Computed values

Within OFR2, L12 FePd3 is found to have a total magnetic moment per atom of 1.08 μB per atom. Experimentally, it has a saturation moment per atom of 1 μB (Cu3Au type, approximate value).

Within LDA, almandine garnet Al2Fe3O12Si3 (remark: in its own antiferromagnetic order) is found to have a total magnetic moment per atom of 0.00 μB per atom.